First-principles data

1. In2GaAl3P6 (P31m): MACE-MPA-0 (machine-learned potential) heat of formation -0.4 eV per atom
2. sodium metaantimonite (NaSbO2) (C2/c): GGA-PBEsol heat of formation -1.6 eV per atom
3. Pb5S3SeTe (R3m): PET-OMat-S (machine-learned potential) heat of formation -0.5 eV per atom
4. Pb2RbCsCl3IBr2 (Pmm2): MACE-MPA-0 (machine-learned potential) heat of formation -1.5 eV per atom